First-principles data

HSE06 on r2SCAN geometries predicts that a Ga atom (bonded to 4 O; 3.23 Å from the defect) at an O vacancy (charge +2; the missing O was bonded to 1 In and 2 Ga; nearest metals Ga at 2.6 Å, In at 2.6 Å, Ga at 2.8 Å, Ga at 3.0 Å and Ga at 3.2 Å) in amorphous multicomponent oxide with In, Ga and Zn cations in a mole ratio of 1:4:1 (remark: such values missed their lab check; a learned potential made the glass) has a quadrupole interaction constant C_Q of the ⁷¹Ga nucleus of -11.6 MHz.
ωB97M-V//ωB97X-D3(BJ) gives the gas-phase dissociative electron attachment e⁻ + LaEt2(OH) → LaEt(OH) + C2H5⁻ (remark: not checked against measurements) a thermodynamic energy threshold E_thr at 0 K of 2.87 eV.
r²SCAN predicts that an In atom (bonded to 4 O and 1 H; to 5 O without the defect; 1.92 Å from the defect) at an O vacancy with one H 3.6 Å away (charge -1; as H on metal; the missing O was bonded to 1 In and 3 Zn; the metals nearest to the vacant site are In at 2.0 Å, Zn at 2.1 Å, In at 2.4 Å, In at 2.6 Å and Zn at 3.1 Å) in indium zinc oxide (amorphous, 1 In per 1 Zn) (remark: such values missed their lab check, which had only other elements; a learned potential made the glass; it may ionize in a larger cell; metals trap two of the electrons, and in HSE06 such forms are almost never as stable as charge +1) has a ¹¹⁵In quadrupole coupling C_Q (eQV_zz/h) of 145 MHz and a η (EFG) of 0.30.
r2SCAN on HSE06 geometries gives Mn(i) in zincblende Si0.5Ge0.5 (F-43m) (an ordered alloy, charge 0, spin 3/2, about C3v symmetry, nucleus: Ge with 4 Si at 2.38 to 2.40 Å, 4.9 Å from the atom with the most spin) (remark: the ground state is unsure) a Voronoi atomic spin population ρ of 0.018 electrons.
harmonic transition-state theory on rev-vdW-DF2 predicts that Pt(acac)2* + H* → Pt(acac)* + Hacac* on Pt(111) (Hacac: acetylacetone (enol), acac: acetylacetonate) (remark: this method missed its lab check on barriers; the saddle is only one stage's, and another may be higher; DFT didn't follow the whole path) has a log10 k_fwd (s⁻¹ per site, unit coverages) at 200 °C of -1.5, a log10 k_fwd (s⁻¹ per site, unit coverages) at 300 °C of 0.9, a log10 k_fwd (s⁻¹ per site, unit coverages) at 400 °C of 2.6 and a log10 of the backward rate constant in site⁻¹ s⁻¹ at 300 °C and unit coverages of 2.1.
HSE06 predicts that C_O-H complex near the a-HfO2/a-InGaZnO4 interface (within non-crystalline InGaZnO4, 1.0 Å from interface no. 2) (remark: one site in one model; shallow levels aren't counted; the passivant doesn't stay bonded at the defect; includes a wider rearrangement of the stack) has a stable charge state at the VBM of amorphous InGaZnO4 of 7 e and a q at EF = E_CBM of amorphous InGaZnO4 of 5 e.
HSE06 on r2SCAN geometries predicts that an O atom (bonded to 2 In and 1 Ga; 3.34 Å from the defect) at an O vacancy (charge +2; the missing O was bonded to 2 In and 1 Ga; nearest metals Ga at 2.1 Å, In at 2.5 Å, In at 2.7 Å, In at 3.1 Å and In at 3.2 Å) in indium gallium oxide (amorphous, 3 In per 1 Ga) (remark: such values missed their lab check; a learned potential made the glass) has a C_Q(¹⁷O) of 5.52 MHz.
transition-state theory on rev-vdW-DF2//r2SCAN+rVV10 predicts that the reaction NH2* → NH* + H* (ligand's decomposition on a metal; following NH3 → NH2* + H) on Rh(111) clean surface (lateral cell area of 0.99 nm²) (remark: not checked against measurements; its electronic state is in doubt; r2SCAN+rVV10's magnetism here may be an artefact) has a decadic logarithm of the kinetic constant for passing over the barrier, k in s⁻¹, at 100 °C of 2.5, a decadic logarithm of the kinetic constant for passing over the barrier, k in s⁻¹, at 200 °C of 4.7, a decadic logarithm of the kinetic constant for passing over the barrier, k in s⁻¹, at 300 °C of 6.2 and a decadic logarithm of the kinetic constant for passing over the barrier, k in s⁻¹, at 400 °C of 7.3.
r2SCAN+rVV10 predicts that an S atom (in FeHS; bonded to H and Fe; accepting an H bond from O) of the adsorbed product of the step O-Fe(C5H5)* + H2S → O-Fe(SH)* + CpH (earlier: FeCp2 binds at O-H and loses Cp as CpH) on OH-terminated α-cristobalite SiO2(101) bearing 4.9 single Si–OH groups per square nanometer (adsorbed at a surface density of 0.61 × 10¹⁴ per cm²) (remark: the product may have lower forms) has a S-H bond distance of 1.35 angstrom, a S-Fe bond distance of 2.24 angstrom, a d(H···A) of the H-bond accepted from O of 2.23 angstrom and a height z (z = 0 at the top heavy atom of the adsorbate-free surface) of 2.0 angstrom.
DD-RSH-CAM predicts that Te on S's site in galena (PbS) (Fm-3m) has a nearest-neighbor Te-Pb distance (charge state 0) of 3.11 angstrom and an off-center distance of the Te dopant, charge state 0 of 0.01 angstrom.
HSE06+D3(BJ) predicts that a regular Sn-Al bond with added 2 F near the interface of amorphous Al2O3 on SnO(001) (depth in SnO = 0.7 Å, relative to interface 1) (remark: one site in one model; one charge is only metastable; this method missed its lab check) has a (0/-2) charge transition level above the VBM of SnO of 0.33 eV.
CCSD(T)//ωB97X-D3(BJ) gives the protonolysis reaction Ga(CH3)3(g) + CH3SH(g) → Ga(CH3S)(CH3)2(g) + CH4(g) an enthalpy change from reactants to products at 298 K of -110.0 kJ mol⁻¹.